DFT results

1. SnVSe$_4$ (space group C2/m): r²SCAN+rVV10 magnetic moment 0.0 μ_B/atom
2. monoclinic Ag2Cr2USe6 (space group C2/m): r²SCAN magnetic moment 0.7 μ_B/atom
3. LiWF$_5$ (space group C2/c): r²SCAN+U magnetic moment 0.0 μ_B/atom
4. Ti$_3$Fe$_8$Al (space group P3m1): r²SCAN magnetic moment 1.2 μ_B/atom
5. K$_3$PaV$_2$O$_8$ (space group C2/m): r²SCAN magnetic moment 0.0 μ_B/atom
6. ZrFe4B4 (space group P42/nmc): r²SCAN magnetic moment 0.0 μ_B/atom
7. Co$_2$GaGe (space group P4/mmm): r²SCAN magnetic moment 0.4 μ_B/atom
8. K$_2$Pd$_2$NpS$_4$ (space group C2/m): r²SCAN magnetic moment 0.0 μ_B/atom
9. Ti5Co2 (space group C2/c): r²SCAN magnetic moment 0.0 μ_B/atom
10. K4Ce3AgS8 (space group R-3m): r²SCAN+rVV10 magnetic moment 0.1 μ_B/atom
11. Rb$_2$AgPdF$_6$ (space group Fm-3m): r²SCAN magnetic moment 0.1 μ_B/atom
12. C$_{14}$H$_8$CuN$_8$ (space group Cc): r²SCAN+rVV10 magnetic moment 0.0 μ_B/atom
13. V$_4$ZnAl (space group P4/mmm): r²SCAN magnetic moment 0.0 μ_B/atom
14. ZrMn6Fe6 (space group Cm): r²SCAN magnetic moment 1.5 μ_B/atom
15. Li$_2$PbUSe$_4$ (space group P2/m): r²SCAN magnetic moment 0.0 μ_B/atom
16. LiLa$_4$PdO$_8$ (space group Cmmm): r²SCAN magnetic moment 0.0 μ_B/atom
17. Rb$_2$RhBr$_2$Cl$_4$ (space group I4/mmm): r²SCAN+rVV10 magnetic moment 0.1 μ_B/atom
18. MnAg$_3$Au$_6$ (space group P-1): r²SCAN magnetic moment 0.0 μ_B/atom
19. TiVGe (space group P4/nmm): r²SCAN magnetic moment 0.0 μ_B/atom
20. Ti$_2$V$_3$Cr (space group R-3m): r²SCAN magnetic moment 0.3 μ_B/atom
21. Tl$_3$Ni$_2$CoF$_9$ (space group P-3m1): r²SCAN+U magnetic moment 0.0 μ_B/atom
22. RbAgPaSe$_3$ (space group Cmcm): r²SCAN+rVV10 magnetic moment 0.0 μ_B/atom
23. SrCo2SbN (space group Cmcm): r²SCAN magnetic moment 0.0 μ_B/atom
24. La$_{12}$Co$_5$Sb (space group Immm): r²SCAN magnetic moment 0.0 μ_B/atom